Computed values

Calculations on a neutral missing oxygen atom (VO) in MoScO4 in C2/m (O-rich) with r2SCAN meta-GGA yield an energy of formation of 4.62 eV.
With r2SCAN meta-GGA, we obtain for a neutral missing yttrium atom (VY) in AlIr3ScY in R3m (Y-rich) an energy of formation of 3.22 eV.